DFT results

* Sc₄P₃S (Cmmm): DFT-r2SCAN longest distance from Sc to its first shell of neighbours 2.675 Å
* Sc3CuO (Cmcm), -1% uniaxial strain along [100]: DFT-r2SCAN longest distance from Sc to its first shell of neighbours 2.268 Å, mean transverse strain 0.290 %
* ScSb₃Se₄TeS (Pm), at a pressure of 1.5 GPa: HSE06+D3 longest distance from Sc to its first shell of neighbours 2.770 Å, change in volume -5.505 %
* AlScGa₄Y₂N₈ (Amm2): DFT-HSE06 longest distance from Sc to its first shell of neighbours 2.103 Å
* ScSe₃ (Cmcm), under uniaxial strain of +1.2% in the [010] direction: r²SCAN+D3(BJ) longest distance from Sc to its first shell of neighbours 2.959 Å, mean transverse strain -0.061 %
* TaScC₂ (Pmmn): DFT-r2SCAN longest distance from Sc to its first shell of neighbours 2.364 Å
* ScYO₃ (Pnma), under uniaxial strain of +1% in the [100] direction: DFT-r2SCAN longest distance from Sc to its first shell of neighbours 2.123 Å, mean transverse strain -0.327 %
* CrB-type ScSi, at a pressure of 2 GPa: DFT-r2SCAN longest distance from Sc to its first shell of neighbours 2.939 Å, change in volume -1.783 %